DFT results

DFT (PBEsol) run on germanium diffusion in the Cu lattice (remark: the same calculation in r2SCAN missed its lab check) finished: migration barrier of the pair of substitutional Ge and a vacancy on Cu sites = 0.82 eV